Calculated properties

## (011̄2) GaF₃ at the fivefold site, ligand transfer F* + SiHCl(CH3)2 → Cl* + SiHF(CH3)2, which hands Cl to a top Ga atom (originally bonded to 5 F), periodic surface cell, 2.01 nm² in area
rev-vdW-DF2//r²SCAN+rVV10 results
remark: not checked against measurements
energy of the deepest well located, relative to the separated reactants: -1.78 eV

## α-AlF3(01-12) with one added AlF3 unit, ligand transfer F* + AlCl3 → Cl* + AlFCl2, which hands Cl to the added Al atom (originally bonded to 5 F), 1.92 nm² cell
r²SCAN+rVV10 results
remark: not checked against measurements
energy of the deepest well located, relative to the separated reactants: -2.79 eV
reaction energy from the most strongly bound state found to the separated products: 2.88 eV

## β-ZrF₄(100) surface, ligand transfer F* + Ga(CH3)3 → CH3* + GaF(CH3)2, which hands CH3 to a top Zr atom (originally bonded to 6 F), periodic surface cell, 1.54 nm² in area
r²SCAN+rVV10 results
remark: not checked against measurements
energy of the deepest well located, relative to the separated reactants: -1.13 eV
reaction energy from the most strongly bound state found to the separated products: 2.14 eV

## fluorinated (101̄0)-oriented wurtzite ZnO, fluorine areal density 11.9×10¹⁴ cm⁻², ligand transfer F* + Zn(acac)2 → acac* + ZnF(acac), which hands acac to a top Zn atom (originally bonded to 4 F and 1 O), periodic surface cell, 1.34 nm² in area
r²SCAN+rVV10 results
remark: not checked against measurements; the surface is metastable, as it has a lower form
energy of the deepest well located, relative to the separated reactants: -2.37 eV
reaction energy from the most strongly bound state found to the separated products: 2.42 eV

## (100) ScF₃ at the fivefold site, ligand transfer F* + SiBr4 → Br* + SiFBr3, which hands Br to a top Sc atom (originally bonded to 5 F), periodic surface cell, 1.62 nm² in area
RPBE//r²SCAN+rVV10 results
remark: not checked against measurements
energy of the deepest well located, relative to the separated reactants: 0.01 eV
reaction energy from the most strongly bound state found to the separated products: -0.18 eV

## CaF₂ (111) surface, ligand transfer F* + HCl → Cl* + HF, which hands Cl to a top Ca atom (originally bonded to 7 F), periodic surface cell, 1.52 nm² in area
rev-vdW-DF2//r²SCAN+rVV10 results
remark: not checked against measurements
energy of the deepest well located, relative to the separated reactants: -0.75 eV
reaction energy from the most strongly bound state found to the separated products: 0.64 eV

## ZnF2(110), ligand transfer F* + AlCl3 → Cl* + AlFCl2, which hands Cl to a top Zn atom (originally bonded to 5 F), 1.65 nm² cell
rev-vdW-DF2//r²SCAN+rVV10 results
remark: not checked against measurements
energy of the deepest well located, relative to the separated reactants: -2.89 eV
reaction energy from the most strongly bound state found to the separated products: 2.36 eV

## YF₃ (010) surface, ligand transfer F* + TiCl4 → Cl* + TiFCl3, which hands Cl to a top Y atom (originally bonded to 8 F), periodic surface cell, 1.66 nm² in area
HSE06-D3(BJ)//r²SCAN+rVV10 results
remark: not checked against measurements
energy of the deepest well located, relative to the separated reactants: -1.37 eV
reaction energy from the most strongly bound state found to the separated products: 1.23 eV

## amorphous AlOF model, ligand transfer F* + SiCl(CH3)3 → Cl* + SiF(CH3)3, which hands Cl to a top Al atom (originally bonded to 4 F and 2 O), periodic surface cell, 1.39 nm² in area
rev-vdW-DF2//r²SCAN+rVV10 results
remark: not checked against measurements; one site of one small amorphous model; the starting site has a lower form
energy of the deepest well located, relative to the separated reactants: -1.44 eV
reaction energy from the most strongly bound state found to the separated products: 1.40 eV

## amorphous HfF₄ model, ligand transfer F* + Al(CH3)3 → CH3* + AlF(CH3)2, which hands CH3 to a top Hf atom (originally bonded to 6 F), periodic surface cell, 1.39 nm² in area
HSE06-D3(BJ)//r²SCAN+rVV10 results
remark: not checked against measurements; one site of one small amorphous model
energy of the deepest well located, relative to the separated reactants: -1.64 eV
reaction energy from the most strongly bound state found to the separated products: 1.79 eV

## InF₃ (011̄2) surface, ligand transfer F* + AlCl(CH3)2 → CH3* + AlFCl(CH3), which hands CH3 to a top In atom (originally bonded to 6 F), periodic surface cell, 1.17 nm² in area
HSE06-D3(BJ)//r²SCAN+rVV10 results
remark: not checked against measurements
energy of the deepest well located, relative to the separated reactants: -2.98 eV
reaction energy from the most strongly bound state found to the separated products: 2.57 eV

## LaF₃ (0001) surface, ligand transfer F* + AlCl(CH3)2 → Cl* + AlF(CH3)2, which hands Cl to a top La atom (originally bonded to 9 F; already with 2 Cl in place of as many F), periodic surface cell, 1.33 nm² in area
ωB97M-V//r²SCAN+rVV10 results
remark: not checked against measurements
energy of the deepest well located, relative to the separated reactants: -2.49 eV
reaction energy from the most strongly bound state found to the separated products: 2.09 eV